DFT results

PBE0@PBE predicts that Hf3ZrO8 (space group P-42m) (+1% biaxial strain in the (001) plane) has a computed minimum vertical band gap of 7.028 eV.

DFT (PBE) predicts that Er2CoAl3 (space group P63/mmc) has an atomic volume of 18.4 Å³ per atom.

MACE-MPA-0 (machine-learned potential) predicts that FeNiB (space group Fmmm) (-1.5% uniaxial strain along [001]) has a total energy per atom referenced to zero strain of 2.001 meV per atom and a uniaxial stress σ (positive in tension) of -4.840 GPa.

DFT (PBE) predicts that RuNiSi4 (space group R-3m) has an electronic DOS in a window of about ±0.2 eV centered on the Fermi energy of 0.345 states/eV per atom.

r2SCAN meta-GGA gives Pd3Au3Sn2 (space group Pmm2, no. 25) (at 8 GPa) a unit-cell parameter a of 4.637 Å, a lattice parameter b of 5.830 Å, a lattice parameter c of 4.903 Å, a density of 14.38 g/cm^3, an average nearest-neighbor distance ⟨dNN⟩ of 2.800 Å and a minimum first-shell coordination distance d_min of Au of 2.781 Å.

r2SCAN meta-GGA predicts that LaNi2Sn2 (space group I4/mmm, no. 139) (at 8 GPa) has an electronic DOS in a window of about ±0.2 eV centered on the Fermi energy of 0.713 states/eV per atom.

PET-OMat-S (machine-learned potential) gives an ultrathin sheet of PbI2 (lead(II) iodide) an average two-dimensional elastic modulus E2D of 13.15 N/m.

Stillinger-Weber (force field) gives cubic cadmium sulphide (space group F-43m, no. 216) ((110)-plane biaxial strain: +1.5%, cell clamped out of plane) a total energy per atom referenced to zero strain of 5.159 meV per atom and a direction-averaged in-plane stress σip (positive for tension) of 2.162 GPa.

EAM (force field) gives WMo5 (space group P4/mmm, no. 123) (uniaxially strained by -1.6% along [001]) a total energy per atom referenced to zero strain of 4.790 meV per atom and a uniaxial stress σ (positive in tension) of -6.054 GPa.

GFN1-xTB (tight binding) predicts that IrCoNi2Si4 (space group Pm, no. 6) (under biaxial strain of +3% in the (001) plane) (remark: doubtful: it relaxed to a cell whose proportions differ from the given one's by over 8%) has an atomic volume of 14.2 Å³ per atom.

r2SCAN meta-GGA gives Sn3SiO8 (space group R-3, no. 148) (uniaxially strained by +1% along [11-20]) a conduction-band effective mass of 0.21 m₀.

GFN1-xTB (tight binding) predicts that TaTi4C5 (space group R-3m, no. 166) (under biaxial strain of -0.75% in the (0001) plane) has an atomic volume of 9.3 Å³ per atom.

DFT (PBEsol) predicts that defect chalcopyrite mercury thiogallate (uniaxially strained by +2% along [001]) has a softest optical mode frequency at q = 0 (negative if unstable) of 59.82 1/cm, an average high-frequency dielectric constant of 6.895 and a static refractive index n(0) averaged over directions of 2.626. Measurements on unstrained HgGa2S4 (I-4) find a refractive index of 2.329 (single crystal, at 11000 nm, along c).

PBE0@PBE predicts that In2Ga3AlP6 (space group Cm, no. 8) (uniaxially strained by +3% along [010]) has a computed minimum vertical band gap of 2.442 eV.

DFT-LDA gives PbGeAs2 (space group R3m) (remark: doubtful: it includes the strain energy of another functional's geometry) a formation enthalpy of 0.17 eV per atom.

HSE06@PBE predicts that Ga4P3As (space group Amm2, no. 38) (uniaxially strained by +0.75% along [100]) has a computed minimum vertical band gap of 2.088 eV.